GW (G0W0@PBE) predicts that t-ZrO2 has a calculated band gap of 5.5 eV. In experiments on it, the band gap is 5.8 eV (tetragonal).

DFT (PBE) gives the niobium tungsten oxide NbWO5 [I4mm] (under 20 GPa pressure) a calculated band gap of 0.0 eV.

DFT-LDA gives TaZn2 [Fd-3m] (on the lattice of HfZn2) a calculated band gap of 0.0 eV.

HSE06 hybrid DFT predicts that TiSiC2 [P6_3mc] (biaxially strained by +2% in the (0001) plane) has a calculated band gap of 1.9 eV.

GW (G0W0@PBE) gives SiC [Amm2] a calculated band gap of 1.0 eV. As measured, SiC (6H, P63mc) has a band gap of 3.0 eV (300 K).

HSE06@PBE gives ZnCdSeTe [R3m] (biaxially strained by +1.6% in the (0001) plane) a calculated band gap of 1.3 eV.

PBEsol+SOC gives Sn3Ge2C [P3m1] ((0001) in-plane biaxial strain of -3.6%, no out-of-plane cell relaxation) a calculated band gap of 0.0 eV.

DFT (PBE) gives the tungsten molybdenum nitride WMoN2 [Imm2] (+2% strain along the [100] axis, no transverse cell relaxation) a calculated band gap of 0.0 eV.